First-principles data

Crystal & Space group & Method & Formation energy [eV/atom] \\
\hline
cubic Cs$_2$NaPbCl$_6$ (cesium sodium lead chloride) & #225 & r2SCAN+rVV10 & -1.85 \\